First-principles data

According to PBEsol, ZnTe (I4/m) (remark: doubtful) has a low-frequency dielectric constant of 9.9. Experiment gives ZnTe (zincblende, F-43m) a static permittivity of 10.4.
At the PBEsol level, sodium tetrafluoroaurate(III) (NaAuF4) (I4/mcm) shows a low-frequency dielectric constant of 5.4.
At the BLYP+U level, KTiF5 (Immm) shows a low-frequency dielectric constant of 13.6.
At the PBEsol level, K6B2SbAsP2 (P1) shows a low-frequency dielectric constant of 10.2.